1. ordered ZnSe0.125Te0.875 [P3m1], neutral tellurium monovacancy (VTe) (site 1 of 7), 48-atom cell: DD-RSH-CAM calculated width of the largest electronic gap close to E_F 1.906 eV, calculated highest occupied to lowest unoccupied eigenvalue gap 1.906 eV
2. Ni2Mo3N [P4132], neutral nickel monovacancy (VNi), 24-atom cell: r2SCAN meta-GGA average nearest-neighbor outward relaxation at the defect site 0.002 Å, largest host-atom relaxation distance 0.069 Å
3. Zn2SiF8 [C2/m]: DFT (PBEsol) lowest optical phonon frequency at Γ (imaginary shown as negative) 73.58 cm⁻¹
4. (10-10)-oriented MoW4Ta surface [P-3m1], 11.7 Å film: r2SCAN+D3(BJ)-ATM+SOC work function φ 4.30 eV
5. Ga5BN6 [P-62m]: PET-MAD-S 1.6 (machine-learned potential) (remark: doubtful: it includes the strain energy of another functional's geometry) formation energy -0.34 eV per atom
6. ordered In0.375Ga0.625As [Fmm2]: r2SCAN meta-GGA a 8.243 Å, unit-cell parameter b 8.246 Å, length of lattice vector c 23.36 Å
7. InTi3 [I4/mmm]: DFT (PBEsol) mean density of states in a window of roughly ±0.2 eV centred on E_F 0.958 states/eV per atom, mean Fermi speed 2.394 10⁵ m/s
8. (100)-oriented MgLiCsS2 surface [I-4m2], 6.2 Å film: HSEsol IP 5.02 eV
9. CoFeVTi [F-43m]: SevenNet-0 (machine-learned potential) bulk elastic modulus 172 GPa
10. AlCuCoRu [F-43m]: MACE-MPA-0 (machine-learned potential) atomic volume 12.7 Å3/atom
11. SrSeO3 [Pnma]: r2SCAN meta-GGA calculated width of the largest electronic gap close to E_F 4.422 eV, calculated highest occupied to lowest unoccupied eigenvalue gap 4.422 eV
12. molybdenite (MoS2) [P63/mmc]: r2SCAN meta-GGA calculated width of the largest electronic gap close to E_F 1.012 eV, calculated highest occupied to lowest unoccupied eigenvalue gap 1.012 eV
13. RhV3Nb2 [P63/mmc]: rev-vdW-DF2 mean density of states in a window of roughly ±0.4 eV centred on E_F 1.108 states/eV per atom
14. Fe2K2Rb4O5 [Cm]: PBEsol+DMFT largest long-lived d-shell local moment in the paramagnetic state 3.771 Bohr magnetons, maximum instantaneous local moment of a d shell 3.834 Bohr magnetons
15. (110)-oriented InCuAg4 surface [P4/mmm], 4.2 Å film: r2SCAN meta-GGA surface formation energy 0.95 J/m2
16. PdCoSi4 [R-3m], neutral cobalt monovacancy (VCo), 24-atom cell: HSE06 hybrid DFT mean density of states in a window of roughly ±0.4 eV centred on E_F 0.170 states/eV per atom
17. tau-AlMn [P4/mmm], germanium incorporated on the manganese sublattice (GeMn), 1 in 16: r2SCAN meta-GGA substitutional energy 1.12 eV
18. Al4ZnO7 [C2/c], neutral hydrogen interstitial (H_i), 48-atom cell, from the pure elements: MACE-MPA-0 (machine-learned potential) formation energy E_f 0.45 eV
19. Pt8Ba2As [Cm], neutral arsenic antisite on the platinum site (AsPt) (next to 1 As), 33-atom cell: HSE03 mean density of states in a window of roughly ±0.4 eV centred on E_F 0.431 states/eV per atom
20. Pb6S5Se [P-3m1], nitrogen incorporated on the sulfur sublattice (NS) (site 2 of 3), 1 in 15: HSE06 hybrid DFT calculated width of the largest electronic gap close to E_F 0.620 eV
21. ZnHf2C [P63/mmc], silicon incorporated on the carbon sublattice (SiC), 1 in 8: r2SCAN meta-GGA a 3.302 Å, length of lattice vector c 14.22 Å, avg. dopant–NN distance (6 neighbors) 2.460 Å, atomic volume change ΔΩ/Ω_0 2.914 %
22. Sr4GeSeI2 [P2/m], neutral iodine monovacancy (VI) (site 2 of 2), 32-atom cell: HSE06 hybrid DFT (remark: doubtful: a hybrid seldom loses a moment, so this one has probably kept a false state from its start) net spin magnetization integrated over the cell 0.000 Bohr magnetons, maximum site-projected spin moment 0.000 Bohr magnetons
23. InWTi2 [P4/mmm], neutral tungsten monovacancy (VW), 32-atom cell, from the pure elements: r2SCAN meta-GGA formation energy E_f 2.20 eV
24. ordered Ge0.5Si0.5O2 [I-4], aluminum incorporated on the germanium sublattice (AlGe), 1 in 5: r2SCAN meta-GGA a 4.996 Å, length of lattice vector c 7.539 Å, avg. dopant–NN distance (4 neighbors) 1.735 Å, atomic volume change ΔΩ/Ω_0 2.750 %
25. Al12W [Im-3]: HSE06 hybrid DFT mean density of states in a window of roughly ±0.4 eV centred on E_F 0.263 states/eV per atom
26. PdAg2GaF6 [P-1], (110) surface, 6.5 Å film: r2SCAN meta-GGA work function φ 6.47 eV
27. PdRaO3 [P63mc], neutral radium monovacancy (VRa), 30-atom cell, from the pure elements: DFT-LDA (remark: doubtful: it includes the strain energy of another functional's geometry) formation energy E_f 8.46 eV
28. (100)-oriented Ba4SbTe2Cl surface [I4/mmm], 10.3 Å film: DFT (PBEsol) E_vac − E_CBM 2.62 eV
29. AgNCO [P21/m]: HISS calculated E_g (direct) 5.336 eV, hole conductivity effective mass (directional harmonic mean) 1.432 m₀
30. Nb3Si2 [P4/mbm], iron incorporated on the niobium sublattice (FeNb) (4-fold site), 16.7% Fe: r2SCAN meta-GGA a 6.595 Å, length of lattice vector c 3.533 Å, avg. dopant–NN distance (4 neighbors) 2.531 Å, atomic volume change ΔΩ/Ω_0 -3.238 %
31. RbH3O2 [Cmc21]: evGW0@r2SCAN calculated width of the largest electronic gap close to E_F 7.390 eV, calculated highest occupied to lowest unoccupied eigenvalue gap 7.390 eV
32. ordered BiOCl0.5Br0.5, neutral bromine monovacancy (VBr) in a sheet, under -2% of biaxial strain in its plane, 24-atom cell: MS2 (remark: doubtful: the moment doesn't fit the electron count, so bands are partly filled on this k-mesh) net spin magnetization integrated over the cell 0.778 Bohr magnetons, maximum site-projected spin moment 0.049 Bohr magnetons